Computed values

Formula & Case & Functional & Remark & N 1s binding energy (referenced to the vacuum level of the adsorbate-free surface, calibrated to one measured line) [eV] & N 1s chemical shift referenced to the substrate's own N 1s line [eV] \\
\hline
β-Si3N4(0001) (6.0 NH2/nm², 6.0 NH/nm²) & N atom (in BCl2H5HfN3; bonded to 2 H and Hf) of the adsorbed product of the step Hf-N-H* + BCl3 → Hf-N-BCl2* + HCl (earlier: HfCl4 binds at N-H and loses Cl as HCl, then NH3 replaces the grafted group's Cl with NH2, releasing HCl (three times)), θ = 0.67 nm⁻² & PBEsol ΔSCF on r2SCAN+rVV10 geometries & its lab check passed, but had no case like this; the product may have lower forms & 400.92 & 0.37 \\